DFT results

Compound	Symmetry	Method	Theoretical band gap [eV]	expt.
BAs	P42/mnm	hybrid DFT (HSE06)	1.34	BAs (zincblende, F-43m): band gap = 1.82 eV